## Bi2Fe2Al2O9 in Pbam
r2SCAN+U results
largest atomic moment: 3.97 μB
magnetisation: 0.00 T
lead of parallel spins over the best other order: -15 meV per magnetic atom

## Lu2NiHfO6 in P21/c
r2SCAN+U results
magnetic moment: 0.00 μB/atom